Relaxed structures from a DFT study of B on Al's site at the Al core of the 90° Shockley partial in AlAs (F-43m)

They can include metastable forms and reference structures, such as a clean host or a free molecule. Learned potentials proposed many of the starting structures, and made any amorphous part.

The defect in the dipole's cell (Al287As288B), relaxed in r2SCAN:
576
Lattice="19.6482 -19.728 0.0167 22.0094 19.728 -0.0284 0 0 16.0645" pbc="T T T"
Al 22.742 -16.027 0.011
Al 18.008 -12.727 0.01
As 10.988 -10.263 0.021
As 17.976 -10.263 0.006
Al 20.301 -9.448 0.006
As 20.335 -6.985 0.006
As 27.227 -7.01 0.003
Al 22.656 -6.163 0.004
Al 29.536 -6.224 0.023
Al 8.665 -6.078 0.009
As 29.602 -3.754 0.019
As 36.279 -3.798 -0.007
As 22.784 -3.698 0.001
Al 3.839 -2.864 0.006
Al 18.188 -2.863 0.001
Al 8.023 0.313 0.042
Al 1.108 0.418 0.013
As 35.476 2.835 0.009
As 21.201 2.878 -0.004
Al 23.53 3.719 -0.006
Al 37.802 3.716 -0.015
Al 16.696 3.763 0.002
As 30.654 6.119 0.038
As 16.758 6.203 0.009
As 23.644 6.18 0
Al 19.054 7.005 0.002
Al 25.974 7.003 0.005
Al 32.991 6.977 0.003
As 12.155 9.413 -0.009
As 19.071 9.457 0.007
As 26.017 9.471 0
Al 14.456 10.21 0.029
Al 21.371 10.287 -0.003
Al 28.347 10.311 0.011
As 21.329 12.747 -0.008
As 28.339 12.789 -0.009
Al 16.72 13.48 -0.002
Al 23.638 13.572 -0.012
As 23.53 16.031 -0.025
Al 18.888 16.83 -0.023
As 3.445 -0.42 0.073
Al 30.637 3.637 0.099
As 14.429 12.659 0.075
Al 31.918 -3.023 0.231
Al 13.985 0.639 0.251
As 32.476 -0.613 0.744
Al 11.671 0.548 1.36
As 12.072 -3.475 1.651
As 34.778 -0.617 1.75
Al 12.147 -5.986 1.902
Al 14.6 -2.786 1.931
As 28.85 -0.477 1.943
Al 24.372 0.427 1.935
As 10.966 2.884 1.916
As 16.98 -16.838 2.012
Al 19.296 -16.011 2.016
As 19.175 -13.554 2.015
As 26.073 -13.548 1.986
Al 14.479 -12.749 2.019
Al 21.489 -12.737 2.013
As 14.472 -10.265 2.01
As 21.451 -10.277 2.011
As 28.338 -10.289 1.998
Al 23.76 -9.455 2.011
Al 30.652 -9.533 2.011
Al 9.829 -9.396 2.032
Al 16.81 -9.437 2.015
As 30.641 -7.096 2.017
As 16.845 -6.968 2.017
As 23.786 -6.996 2.01
As 9.836 -6.908 2.021
Al 19.185 -6.157 2.014
Al 26.096 -6.192 2.008
As 5.095 -3.659 2.001
As 19.314 -3.693 2.017
As 26.191 -3.727 2.002
Al 35.15 -3.05 2.018
Al 21.658 -2.861 2.005
Al 28.498 -2.938 2.018
Al 7.447 -2.783 2.024
As 22.021 -0.411 1.987
Al 4.666 0.421 2.047
Al 17.545 0.411 2.029
Al 39.324 0.436 1.968
As 4.238 2.865 1.996
As 17.773 2.872 2.009
As 24.698 2.878 1.992
Al 34.2 3.591 2.02
Al 6.512 3.726 1.952
Al 20.074 3.707 2.009
Al 27.062 3.684 2.002
Al 13.226 3.778 1.974
As 34.151 6.088 2.002
As 13.292 6.218 2.009
As 20.184 6.167 2.01
As 27.144 6.154 2.009
Al 8.719 6.995 1.958
Al 15.601 6.98 2.016
Al 22.492 7.004 2.008
Al 29.488 6.969 2.048
As 15.612 9.426 2.033
As 22.529 9.468 2.007
As 29.517 9.455 2.019
Al 17.907 10.25 2.016
Al 24.847 10.299 2.006
As 17.869 12.706 2.016
As 24.824 12.764 1.997
Al 20.16 13.549 2.001
Al 27.148 13.606 1.998
As 20.045 16.009 1.986
Al 22.336 16.851 1.98
As 21.992 19.306 1.983
Al 32.932 -6.314 2.124
As 15.27 -0.415 2.057
As 7.053 -0.349 2.18
As 31.767 2.783 2.154
As 32.89 -3.875 2.267
Al 31.08 0.412 2.478
As 11.81 -0.395 3.685
Al 11.176 -2.756 3.864
As 38.118 -0.421 3.918
Al 27.702 0.415 3.898
Al 35.74 0.42 3.887
Al 9.871 3.762 3.946
As 20.448 -16.85 4.022
Al 22.753 -16.026 4.024
As 15.678 -13.557 4.021
As 22.633 -13.569 4.021
Al 24.936 -12.756 4.01
Al 18.007 -12.732 4.021
As 10.992 -10.268 4.032
As 17.977 -10.27 4.019
As 24.886 -10.301 4.015
Al 20.301 -9.453 4.019
Al 27.189 -9.505 4.009
Al 13.306 -9.364 3.997
As 27.183 -7.062 4.017
As 20.336 -6.991 4.018
As 13.308 -6.862 3.955
Al 29.498 -6.346 4.025
Al 22.654 -6.166 4.016
Al 15.674 -6.101 4.013
Al 8.684 -6.009 4.032
As 29.488 -3.924 4.01
As 36.286 -3.773 4.048
As 22.777 -3.704 4.012
As 15.74 -3.633 3.993
As 8.713 -3.496 4.041
Al 3.829 -2.868 4.004
Al 25.097 -2.883 4.007
Al 18.144 -2.845 4.007
As 3.459 -0.419 4.009
As 25.401 -0.425 3.977
Al 1.135 0.424 3.994
Al 14.103 0.394 4.038
Al 20.917 0.421 4.027
As 28.216 2.84 4.032
As 14.329 2.865 3.967
As 21.213 2.875 4.013
As 35.455 2.862 4.008
As 7.567 3.003 4.002
Al 16.626 3.688 4.007
Al 23.54 3.711 4.004
Al 37.798 3.708 3.986
As 16.725 6.147 4.021
As 9.862 6.212 3.96
As 23.652 6.176 4.011
Al 12.156 7.008 4.01
Al 19.028 6.973 4.016
Al 25.98 7.004 4.014
Al 32.994 6.968 4.017
As 12.15 9.447 4.018
As 19.058 9.431 4.018
As 26.025 9.476 4.012
Al 14.464 10.203 4.048
Al 21.359 10.272 4.014
Al 28.355 10.324 4.02
As 21.322 12.733 4.008
As 28.361 12.809 4.005
Al 16.722 13.496 4.032
Al 23.63 13.564 4.001
As 23.523 16.023 3.983
Al 18.885 16.852 3.984
As 18.574 -0.408 4.077
Al 30.624 3.632 4.149
As 30.65 6.114 4.08
As 14.448 12.64 4.091
Al 31.7 -3.049 4.27
Al 8.061 0.607 4.277
As 31.187 -0.628 4.804
Al 10.379 0.597 5.388
As 28.874 -0.623 5.78
As 34.808 -0.481 5.927
Al 39.307 0.426 5.935
As 10.987 2.931 5.94
As 16.961 -16.846 6.024
Al 19.285 -16.021 6.029
As 19.166 -13.56 6.033
As 26.066 -13.531 6.038
Al 14.511 -12.703 6.025
Al 21.483 -12.744 6.031
As 21.441 -10.283 6.031
As 28.34 -10.287 6.019
As 14.482 -10.228 6.006
Al 23.752 -9.466 6.023
Al 30.648 -9.51 6.045
Al 9.829 -9.4 6.04
Al 16.82 -9.424 6.022
As 16.851 -6.961 6.011
As 23.769 -7.009 6.027
As 9.84 -6.91 6.035
Al 19.189 -6.153 6.021
Al 26.08 -6.223 6.028
Al 12.184 -6.05 6.011
As 26.15 -3.768 6.025
As 5.01 -3.702 6.02
As 19.31 -3.695 6.01
As 12.233 -3.566 5.985
Al 28.46 -3.044 6.007
Al 21.656 -2.866 6.018
Al 35.128 -2.946 6.038
Al 7.32 -2.809 6.026
As 22.035 -0.42 6.027
Al 24.353 0.438 6.004
As 4.219 2.873 6.026
As 17.748 2.866 6.02
As 24.681 2.886 6.02
Al 6.494 3.748 6.033
Al 13.272 3.724 5.984
Al 20.062 3.694 6.016
Al 27.033 3.705 6.019
As 13.294 6.177 6.003
As 20.175 6.157 6.023
As 27.134 6.168 6.028
As 34.198 6.167 6.024
Al 8.721 6.993 5.98
Al 15.596 6.969 6.031
Al 22.486 6.99 6.018
As 22.52 9.452 6.02
As 29.511 9.465 6.034
Al 17.91 10.237 6.028
Al 24.837 10.278 6.019
As 17.88 12.689 6.028
As 24.801 12.74 6.01
Al 20.162 13.555 6.013
Al 27.121 13.571 6.007
As 20.048 16.019 5.993
Al 22.341 16.86 5.991
As 22.012 19.319 5.97
As 30.64 -7.07 6.054
Al 32.942 -6.304 6.111
Al 14.645 -2.792 6.051
As 6.755 -0.411 6.105
Al 4.483 0.412 6.062
Al 17.378 0.419 6.073
Al 34.278 3.702 6.051
Al 29.476 6.987 6.064
As 15.611 9.418 6.053
As 32.909 -3.862 6.198
As 14.996 -0.349 6.185
As 31.946 2.836 6.173
Al 32.595 0.455 6.488
As 10.224 -0.41 7.682
Al 10.834 -2.789 7.931
Al 27.939 0.418 7.916
Al 35.966 0.401 7.887
As 20.436 -16.852 8.041
Al 22.738 -16.025 8.046
As 22.636 -13.563 8.041
As 15.676 -13.54 8.041
Al 18.007 -12.722 8.042
Al 24.929 -12.71 8.036
As 17.97 -10.256 8.039
As 24.899 -10.259 8.035
Al 27.212 -9.471 8.03
Al 13.322 -9.414 8.029
Al 20.297 -9.444 8.038
As 20.327 -6.979 8.039
As 27.228 -7.012 8.037
As 13.358 -6.942 8.004
Al 22.65 -6.163 8.036
Al 8.609 -6.126 8.044
Al 15.708 -6.138 8.03
As 36.284 -3.796 8.025
As 8.516 -3.672 8.041
As 15.83 -3.683 8.027
As 22.772 -3.696 8.035
Al 3.815 -2.862 8.038
Al 18.193 -2.867 8.034
Al 25.101 -2.869 8.026
As 18.582 -0.426 8.027
As 25.556 -0.422 7.954
As 38.27 -0.432 7.974
Al 1.107 0.419 8.046
Al 20.899 0.423 8.015
As 35.478 2.836 8.041
As 7.634 2.872 8.013
As 21.198 2.875 8.028
As 28.245 2.859 8.005
As 14.41 3.013 8.017
Al 23.526 3.714 8.026
Al 37.802 3.722 8.017
Al 9.889 3.759 7.956
Al 16.692 3.757 8.032
As 9.859 6.202 7.986
As 16.758 6.199 8.04
As 23.637 6.172 8.032
Al 12.164 6.977 8.012
Al 19.053 7.003 8.034
Al 25.966 6.989 8.037
Al 32.99 6.978 8.035
As 12.157 9.418 8.023
As 19.069 9.455 8.039
As 26 9.453 8.032
Al 21.369 10.284 8.029
Al 28.327 10.28 8.043
As 21.325 12.744 8.024
As 28.298 12.744 8.024
Al 16.722 13.482 8.03
Al 23.633 13.569 8.02
As 23.514 16.028 8.006
Al 18.893 16.831 8.009
As 10.989 -10.263 8.052
Al 29.536 -6.224 8.056
As 29.602 -3.753 8.051
As 3.443 -0.415 8.104
Al 7.936 0.398 8.075
Al 30.637 3.636 8.131
As 30.653 6.118 8.07
Al 14.458 10.213 8.061
As 14.431 12.662 8.107
Al 31.919 -3.023 8.263
Al 13.983 0.614 8.28
As 32.477 -0.613 8.776
Al 11.657 0.601 9.385
As 34.78 -0.617 9.782
As 12.242 -3.573 9.918
As 16.979 -16.837 10.044
As 19.174 -13.552 10.047
As 26.072 -13.54 10.029
Al 21.489 -12.735 10.047
As 21.449 -10.275 10.043
As 28.341 -10.295 10.035
Al 23.759 -9.455 10.046
Al 30.653 -9.533 10.044
As 30.642 -7.097 10.049
As 23.784 -6.995 10.042
As 9.839 -6.908 10.049
Al 26.094 -6.193 10.04
Al 12.186 -6.052 9.986
As 26.189 -3.727 10.033
Al 35.152 -3.05 10.05
Al 21.648 -2.861 10.043
Al 28.497 -2.938 10.049
Al 14.682 -2.814 10.026
As 28.85 -0.477 9.975
As 22.018 -0.411 10.022
Al 24.369 0.426 9.969
Al 39.326 0.437 10.002
As 4.234 2.866 10.033
As 10.977 2.923 9.956
As 17.771 2.87 10.041
As 24.696 2.876 10.025
Al 6.503 3.739 10.004
Al 20.072 3.705 10.042
Al 27.061 3.682 10.035
Al 13.24 3.792 10.004
As 34.151 6.089 10.034
As 13.299 6.228 10.039
As 20.181 6.164 10.042
As 27.143 6.151 10.041
Al 8.724 6.988 10.001
Al 15.606 6.985 10.048
Al 22.488 7 10.041
As 22.523 9.462 10.04
Al 17.91 10.252 10.048
Al 24.84 10.291 10.039
As 17.87 12.707 10.049
As 24.81 12.755 10.031
Al 20.16 13.549 10.035
Al 27.132 13.593 10.033
As 20.047 16.009 10.021
Al 22.337 16.852 10.019
As 21.996 19.307 10.019
Al 19.296 -16.01 10.051
Al 14.477 -12.742 10.055
As 14.466 -10.255 10.054
Al 9.827 -9.397 10.064
Al 16.806 -9.433 10.052
As 16.839 -6.962 10.06
Al 19.18 -6.153 10.052
As 5.03 -3.672 10.053
As 19.298 -3.689 10.065
Al 7.353 -2.794 10.077
As 15.274 -0.422 10.095
Al 4.654 0.421 10.09
Al 17.546 0.41 10.065
Al 34.201 3.592 10.052
Al 29.487 6.964 10.081
As 15.614 9.43 10.065
As 29.515 9.448 10.051
Al 32.933 -6.313 10.156
As 7.033 -0.348 10.217
As 31.767 2.784 10.187
As 32.892 -3.875 10.298
Al 31.08 0.412 10.51
As 11.809 -0.402 11.693
Al 27.702 0.415 11.931
Al 35.74 0.419 11.919
Al 27.19 -9.506 12.043
As 27.183 -7.063 12.048
Al 22.654 -6.165 12.049
As 29.489 -3.925 12.041
As 22.777 -3.704 12.045
As 8.707 -3.498 12.048
Al 25.097 -2.882 12.038
Al 11.172 -2.755 12.006
As 25.401 -0.425 12.01
As 38.118 -0.421 11.95
Al 1.135 0.423 12.034
As 14.327 2.864 11.999
As 21.211 2.875 12.046
As 35.455 2.862 12.04
As 7.581 2.98 12.036
Al 9.885 3.737 12.005
Al 16.624 3.687 12.04
Al 23.539 3.711 12.037
Al 37.798 3.708 12.018
As 9.868 6.192 12.004
As 23.651 6.175 12.044
Al 12.156 7.004 12.043
Al 19.027 6.972 12.049
Al 25.979 7.003 12.046
Al 32.993 6.967 12.049
As 26.024 9.475 12.044
Al 21.358 10.271 12.048
As 21.321 12.732 12.043
As 28.359 12.807 12.035
Al 23.628 13.562 12.039
As 23.519 16.021 12.031
Al 18.884 16.851 12.018
As 20.449 -16.851 12.057
Al 22.754 -16.027 12.062
As 15.677 -13.557 12.054
As 22.633 -13.57 12.055
Al 24.936 -12.757 12.053
Al 18.006 -12.732 12.054
As 10.991 -10.27 12.065
As 17.976 -10.27 12.052
As 24.886 -10.302 12.051
Al 20.3 -9.452 12.052
Al 13.305 -9.367 12.058
As 20.336 -6.991 12.051
As 13.308 -6.864 12.054
Al 29.498 -6.347 12.057
Al 15.674 -6.102 12.068
Al 8.682 -6.011 12.058
As 36.286 -3.774 12.081
As 15.731 -3.635 12.11
Al 3.823 -2.871 12.067
Al 18.139 -2.845 12.075
As 3.459 -0.421 12.057
As 18.572 -0.408 12.116
Al 14.096 0.393 12.069
Al 20.915 0.421 12.062
As 28.215 2.84 12.065
As 16.725 6.146 12.054
As 30.65 6.114 12.114
As 12.149 9.443 12.051
As 19.057 9.43 12.052
Al 14.463 10.201 12.081
Al 28.355 10.322 12.05
As 14.448 12.639 12.124
Al 16.722 13.496 12.065
Al 30.623 3.631 12.182
Al 31.7 -3.049 12.301
Al 8.071 0.581 12.322
As 31.187 -0.628 12.835
Al 10.393 0.5 13.45
As 28.875 -0.623 13.813
Al 28.462 -3.044 14.038
As 34.807 -0.481 13.958
Al 24.355 0.439 14.037
Al 39.305 0.424 13.968
As 10.988 2.858 13.999
Al 13.263 3.707 14.019
Al 20.062 3.695 14.049
As 13.288 6.163 14.035
Al 8.722 6.988 14.014
As 24.812 12.746 14.045
Al 20.161 13.553 14.048
Al 27.134 13.579 14.042
As 20.045 16.018 14.03
Al 22.338 16.858 14.032
As 22.009 19.317 14.006
As 16.96 -16.848 14.056
Al 19.284 -16.022 14.062
As 19.166 -13.562 14.064
As 26.072 -13.55 14.074
Al 14.513 -12.71 14.062
Al 21.483 -12.745 14.064
As 21.442 -10.285 14.062
As 28.34 -10.291 14.051
As 14.487 -10.238 14.051
Al 23.751 -9.465 14.055
Al 30.648 -9.513 14.077
Al 9.829 -9.405 14.071
Al 16.823 -9.429 14.059
As 30.64 -7.072 14.086
As 16.857 -6.967 14.054
As 23.771 -7.009 14.058
As 9.834 -6.918 14.061
Al 32.941 -6.305 14.143
Al 19.194 -6.157 14.059
Al 26.081 -6.222 14.058
Al 12.145 -6 14.093
As 26.152 -3.767 14.055
As 5.061 -3.695 14.068
As 19.321 -3.698 14.055
Al 21.664 -2.866 14.055
Al 35.125 -2.947 14.07
Al 7.396 -2.807 14.072
As 22.037 -0.419 14.06
Al 4.495 0.41 14.105
Al 17.372 0.421 14.108
As 4.23 2.87 14.059
As 17.747 2.868 14.054
As 24.682 2.888 14.052
Al 6.515 3.722 14.074
Al 27.033 3.707 14.051
Al 34.277 3.701 14.083
As 20.176 6.158 14.056
As 27.135 6.171 14.061
As 34.198 6.166 14.057
Al 15.59 6.962 14.063
Al 22.488 6.993 14.051
Al 29.475 6.989 14.098
As 15.608 9.412 14.085
As 22.524 9.456 14.054
As 29.51 9.468 14.067
Al 17.907 10.234 14.06
Al 24.842 10.284 14.052
As 17.878 12.687 14.061
As 32.908 -3.863 14.229
As 12.054 -3.482 14.245
Al 14.556 -2.767 14.15
As 6.77 -0.425 14.153
As 14.981 -0.335 14.225
As 31.946 2.835 14.205
Al 32.594 0.455 14.52
As 10.334 -0.661 15.732
B 10.789 -2.789 15.934
Al 27.941 0.419 15.948
Al 35.963 0.4 15.919
As 13.352 -6.937 16.038
As 25.559 -0.421 15.986
As 38.266 -0.433 16.006
Al 20.9 0.426 16.047
As 7.66 2.813 16.044
As 28.245 2.86 16.037
Al 9.892 3.747 15.989
As 9.86 6.192 16.017
Al 12.163 6.971 16.045
As 20.439 -16.852 16.072
As 22.636 -13.564 16.071
As 15.679 -13.549 16.073
Al 24.93 -12.714 16.063
As 24.899 -10.261 16.065
Al 27.21 -9.468 16.058
Al 13.319 -9.412 16.063
Al 15.702 -6.135 16.063
As 15.82 -3.68 16.058
As 8.773 -3.592 16.053
Al 25.109 -2.868 16.057
As 18.581 -0.424 16.057
As 14.412 3.03 16.054
